DFT results

At the G₀W₀@r²SCAN (with r²SCAN's spin-orbit coupling added) level, Zn3Te2S (P3m1, #156) shows a calculated least direct gap by G0W0 with spin-orbit coupling of 1.38 eV and a calculated excess of the least direct gap over the band gap by G0W0 with spin-orbit coupling of 0.00 eV. According to DFT-r2SCAN, BaSr2AlO4F(112) (I4/mcm, #140) has a surface energy of 1.04 J/m². At the r²SCAN+rVV10 level, mcbirneyite (Cu3V2O8) shows a net moment of 0.00 μB per atom. According to r²SCAN+U, Mn7F16 (R-3, #148) has a shear modulus of 26 GPa and a Young's modulus of 69 GPa.